Computed values

## TaCo2Ni (P4/mmm, tetragonal), neutral antisite cobalt on the nickel sublattice (CoNi), 32 atoms/cell
r²SCAN+rVV10 results
density of states within about 0.4 eV of the Fermi energy: 0.361 states/eV per atom
spin polarization ratio near the Fermi energy: -66.47 %
net spin magnetization integrated over the cell: 7.943 μB
max. atomic spin moment ms: 0.691 μB

## Mo3ReS6Te2 (P1)
HSE06+D3(BJ) results
density of states within about 0.4 eV of the Fermi energy: 0.179 states/eV per atom